First-principles data

According to PBE, In2 La1 O6 Sb1 [R32] (remark: doubtful: it includes the strain energy of another functional's geometry) has a heat of formation of -1.81 eV atom⁻¹.